Computed values

* Zr₂Si₂Te₄Se₃ (space group P-1, #2): r²SCAN with spin-orbit coupling inversion energy by r2SCAN (negative if inverted) 0.04 eV
* Ca₃Mg₃TlIn₂Si₃SbAs₂ (space group P31m, #157): r²SCAN with spin-orbit coupling inversion energy by r2SCAN (negative if inverted) 0.36 eV